Simulation summary

We ran DFT (LDA) on the (11-20) face of NbTaC (P3m1, trigonal) (4.7 Å thick layer) and found that its workfunction is 3.8 eV.

When the (0001) face of Li3Ga2 (R-3m, rhombohedral) (4.6 Å thick layer) is calculated with MS2 (remark: doubtful), the workfunction is 2.8 eV.

When the (110) face of AuLiGa (F-43m, cubic) (6.4 Å thick layer) is calculated with DFT-PBEsol, the workfunction is 3.6 eV.

When the Bi_Se defect (next to 6 Ge) in a sheet of ScGe2SbSe5 (doped with 5% bismuth) is calculated with DFT-PBEsol (remark: doubtful), the workfunction is 4.9 eV.

When the (010) face of PtNiSi2 (Pmc21, orthorhombic) (11.7 Å thick layer) is calculated with DFT-r2SCAN, the workfunction is 4.7 eV.

When the (001) surface of PtGa (P213) (5.0 Å film) is calculated with DFT-r2SCAN, the workfunction is 4.9 eV.

We ran DFT-PBEsol on the (110) face of B2 FeRh (10.6 Å thick layer) and found that its workfunction is 4.9 eV.

We ran DFT-PBEsol on the (010) face of TiNbO4 (Cmmm, orthorhombic) (13.5 Å thick layer) and found that its workfunction is 4.4 eV.